* MgBiAsO₄ in Cm, No. 8: LDA hole mass (harmonic mean over directions) 3.243 m_e
* MnSiO₃ (manganese metasilicate) in R3̄, No. 148: PBEsol+SOC (remark: doubtful) hole mass (harmonic mean over directions) 3.992 m_e
* B₃N₂As in R32, No. 155: r²SCAN+rVV10 hole mass (harmonic mean over directions) 1.017 m_e
* Sr₂YAgS₄ in P2/m, No. 10: PBEsol hole mass (harmonic mean over directions) 0.542 m_e, shear modulus (Hill average) 28.64 GPa, Young's modulus (Hill average) 74.83 GPa, Poisson's ratio (Hill average) 0.306, longitudinal speed of sound in a polycrystal 4.804 km/s
* LiTaO₂ in P6₃/mmc, No. 194: r²SCAN hole mass (harmonic mean over directions) 0.670 m_e
* Ba2FeSbO6 in Fm-3m: r²SCAN-L (remark: not the ground state; doubtful) hole mass (harmonic mean over directions) 0.716 m_e
* NaSnAs in P3m1, No. 156: r²SCAN hole mass (harmonic mean over directions) 0.408 m_e
* Sr₂MgN₆C₆O₆ in R3̄, No. 148: PBEsol hole mass (harmonic mean over directions) 2.805 m_e, shear modulus (Hill average) 37.19 GPa, Young's modulus (Hill average) 94.84 GPa, elastic constant C11 208.2 GPa, elastic constant C12 46.64 GPa
* LuHBrI in P6₃mc, No. 186: rVV10 hole mass (harmonic mean over directions) 0.873 m_e, shear modulus (Hill average) 17.24 GPa, Young's modulus (Hill average) 43.70 GPa, elastic constant C11 92.57 GPa, elastic constant C12 26.38 GPa
* MgZn₃SeS₂Te in Amm2, No. 38: r²SCAN hole mass (harmonic mean over directions) 0.322 m_e, highest zone-centre vibration of the computed cell 312.0 cm⁻¹, energy of mixing from MgZn3Se3Te and MgZn3S3Te in the Amm2 structure 10.56 meV/atom
* ZrPbO₄ in I4₁/a, No. 88: PBEsol hole mass (harmonic mean over directions) 2.750 m_e, shear modulus (Hill average) 38.67 GPa, Young's modulus (Hill average) 107.8 GPa, elastic constant C11 341.4 GPa, elastic constant C12 118.8 GPa
* B5P3AsSb in R3m: LDA (remark: doubtful: the gap is so narrow that the bands may be inverted) hole mass (harmonic mean over directions) 0.343 m_e
* Mg₂CdZnO₄ in R3m, No. 160: TASK hole mass (harmonic mean over directions) 1.218 m_e
* YLuCu₂Te₄ in P2/m, No. 10: r²SCAN+D3(BJ)-ATM hole mass (harmonic mean over directions) 0.327 m_e
* RbCdInF₆ in P312, No. 149: r²SCAN (remark: doubtful: two programs disagree under PBEsol) hole mass (harmonic mean over directions) 7.138 m_e
* ZnGa₂HfN₄ in I4̄2m, No. 121: PBEsol (remark: doubtful: two programs disagree under PBEsol) hole mass (harmonic mean over directions) 1.276 m_e